DFT results

r2SCAN gives a-Al0.9La0.1O1.5/1L-MoS2 (remark: a learned potential made the glass; this method failed its lab check) an insulator density of 3.393 g/cm^3 and a high-frequency dielectric constant of the insulator of 2.827.

r2SCAN gives a-Nb2Zr2O9/GaN (remark: a learned potential made the glass) an insulator density of 4.504 g/cm^3 and a high-frequency dielectric constant of the insulator of 4.308.

r2SCAN predicts that a-Ti0.8Al0.2O1.9/1L-MoSe2 (remark: a learned potential made the glass; this method failed its lab check) has an insulator density of 3.165 g/cm^3 and a high-frequency dielectric constant of the insulator of 4.156.

r2SCAN predicts that a-Al0.8Ga0.2O1.5/Si (remark: a learned potential made the glass; this method failed its lab check) has an insulator density of 3.468 g/cm^3 and a high-frequency dielectric constant of the insulator of 2.853.

r2SCAN gives amorphous Ca0.9Mg0.1O1 on 4H-SiC (remark: a learned potential made the glass) an insulator density of 2.932 g/cm^3 and a high-frequency dielectric constant of the insulator of 3.296.

r2SCAN gives amorphous Al1O0.33N0.78 on monolayer MoSe2 (remark: a learned potential made the glass; this method failed its lab check) an insulator density of 3.034 g/cm^3 and a high-frequency dielectric constant of the insulator of 3.930.

r2SCAN gives a-Al0.8Si0.2O0.97N0.42/Si (remark: a learned potential made the glass; this method failed its lab check) an insulator density of 2.935 g/cm^3 and a high-frequency dielectric constant of the insulator of 3.067.

r2SCAN gives amorphous Al1O1.09N0.27 on GaAs (remark: a learned potential made the glass; this method failed its lab check) an insulator density of 2.942 g/cm^3 and a high-frequency dielectric constant of the insulator of 2.980.

r2SCAN gives a-AlO0.33N0.78/1L-WS2 (remark: a learned potential made the glass; this method failed its lab check) an insulator density of 3.034 g/cm^3 and a high-frequency dielectric constant of the insulator of 3.930.

r2SCAN predicts that a-Sr0.8Nb0.2O1.3/GaN (remark: a learned potential made the glass) has an insulator density of 4.318 g/cm^3 and a high-frequency dielectric constant of the insulator of 3.307.

r2SCAN gives a-SrO/1L-WS2 (remark: a learned potential made the glass; this method failed its lab check) an insulator density of 4.264 g/cm^3 and a high-frequency dielectric constant of the insulator of 3.365.

r2SCAN gives amorphous Al0.6Sc0.4O1.5 on 4H-SiC (remark: a learned potential made the glass) an insulator density of 3.272 g/cm^3 and a high-frequency dielectric constant of the insulator of 3.285.